First-principles data

gaseous Mo(PF3)4 by PBE0-D3(BJ) => μ 3.60 D, E$_{HOMO}$ -7.29 eV, computed HOMO-LUMO energy gap 4.14 eV, E$_{ZPE}$ 113.5 kJ/mol, standard entropy S° at 298 K 611 J/(mol K), harmonic wavenumber of the most intense infrared absorption 875 1/cm
gaseous Ir(acac)3, acac: acetylacetonate by PBE0-D3(BJ) => molecular dipole moment 0.02 D, E$_{HOMO}$ -5.65 eV, computed HOMO–LUMO energy gap 4.68 eV, ZPVE 898.5 kJ/mol, standard entropy S° at 298 K 684 J/(mol K)
gaseous MgH(NMe2), name: (dimethylamido)hydridomagnesium by ωB97M-V without VV10//ωB97X-D3(BJ) => dipole moment μ 0.23 D
isolated neutral Si–Br diatomic system, lowest-energy state found, μ > 0 for Br(δ+) polarity by scalar-relativistic r2SCAN => net electric dipole at a pair distance of 0.2 Å -0.17 D, net electric dipole at a pair distance of 0.25 Å -0.78 D, net electric dipole at a pair distance of 0.3 Å -1.01 D, net electric dipole at a pair distance of 0.35 Å -0.34 D, net electric dipole at a pair distance of 0.4 Å -0.24 D, net electric dipole at a pair distance of 0.45 Å 1.35 D
gaseous TiCpH(OMe)2 by PBE0-D3(BJ) => μ 2.06 D, E$_{HOMO}$ -7.20 eV, computed HOMO-LUMO energy gap 6.29 eV, E$_{ZPE}$ 460.7 kJ/mol, standard entropy S° at 298 K 454 J/(mol K), harmonic wavenumber of the most intense infrared absorption 1204 1/cm
an isolated pair of neutral C and Mo atoms, lowest electronic state found, positive if the Mo end is positive by scalar-relativistic r2SCAN => net electric dipole at a pair distance of 0.125 Å 2.43 D, net electric dipole at a pair distance of 0.15 Å 2.38 D, net electric dipole at a pair distance of 0.2 Å 2.35 D, net electric dipole at a pair distance of 0.25 Å 0.77 D, net electric dipole at a pair distance of 0.3 Å -0.23 D, net electric dipole at a pair distance of 0.35 Å 0.19 D
an isolated pair of neutral In and Ta atoms, lowest electronic state found, positive if the Ta end is positive by scalar-relativistic r2SCAN => net electric dipole at a pair distance of 1.5 Å 2.78 D, net electric dipole at a pair distance of 1.6 Å 2.39 D, net electric dipole at a pair distance of 1.8 Å 2.30 D, net electric dipole at a pair distance of 2 Å 0.98 D, net electric dipole at a pair distance of 2.2 Å 1.24 D, net electric dipole at a pair distance of 2.4 Å 1.33 D
gaseous Ge(MeCp)2 by PBE0-D3(BJ) => μ 0.66 D, E$_{HOMO}$ -6.01 eV, computed HOMO-LUMO energy gap 5.54 eV, E$_{ZPE}$ 581.8 kJ/mol, standard entropy S° at 298 K 491 J/(mol K), harmonic wavenumber of the most intense infrared absorption 803 1/cm